formula	symmetry	system	functional	remark	result
TiSiC2	P3m1, trigonal	-	MACE-MPA-0+D3(BJ) (machine-learned potential)	-	bulk modulus B 182 GPa
manganese pyroantimonate	Fd-3m, cubic	oxygen-site nitrogen (4-fold site), 1 in 28	r2SCAN+rVV10	not the ground state	calculated largest spacing between adjacent energy levels near the Fermi level 0.257 eV; calculated highest occupied to lowest unoccupied eigenvalue gap 0.000 eV
SrRuSi3	I4mm, tetragonal	-	AM05	-	mean density of states in a window of roughly ±0.4 eV centred on EF 0.493 states/eV per atom
(010)-oriented Cu2In2Sb surface	C2/m, monoclinic	11.5 Å film	PET-MAD-S 1.6 (machine-learned potential)	-	E_surf 0.6 J m-2
Ti3RuPd4	P4/mmm, tetragonal	palladium-site platinum (next to 8 Pd, 1 Ru and 5 Ti), 1 in 16	r²SCAN	-	unit cell dimension a 3.183 Å; c-axis lattice parameter 11.88 Å; mean dopant-site bond length (CN = 14) 2.885 Å; per-atom volume change ΔV/V0 0.126 %
(110)-oriented LaRhP surface	I4_1md, tetragonal	5.8 Å film	optB88-vdW	-	mean density of states in a window of roughly ±0.2 eV centred on EF 0.619 states/eV per atom
(010)-oriented Zr5In surface	Cmmm, orthorhombic	13.6 Å film	r2SCAN+D3(BJ)	-	WF 3.8 eV
Co2PtTe4	I4_1/amd, tetragonal	-	BEEF-vdW	-	mean density of states in a window of roughly ±0.4 eV centred on EF 0.448 states/eV per atom